strontianite (SrCO3) (Pnma), (001) surface, 8.4 Å film; CHGNet 0.3.0 (machine-learned potential); surface energy 0.40 J/m²
orthorhombic Sr$_{3}$As$_{4}$(010) surface (Fdd2), 13.3 Å thick film; PET-OMat-S (machine-learned potential); surface energy 0.44 J/m²
orthorhombic Pd$_{2}$InSb(100) surface (Pmma), 5.3 Å thick film; PBE; surface energy 0.51 J/m²
tetragonal V$_{2}$Al$_{5}$(100) surface (P4/mbm), 4.5 Å thick film; PBEsol; surface energy 2.13 J/m²
tetragonal YNi$_{2}$Si$_{2}$(100) surface (I4/mmm), 3.9 Å thick film; PBEsol; surface energy 1.97 J/m²
face-centered cubic platinum(001) surface, 11.9 Å thick film; LDA (remark: doubtful: it includes the strain energy of another functional's geometry); surface energy 2.49 J/m² [expt.: Pt (Fm-3m): mean surface energy = 2.28 J/m² (solid at melting point)]
Sr2TiNbO6 (I4/m), (100) surface, 8.5 Å film; PBE; surface energy 1.13 J/m²
GeO2 (P43212), (100) surface, 7.5 Å film; PBEsol; surface energy 0.41 J/m²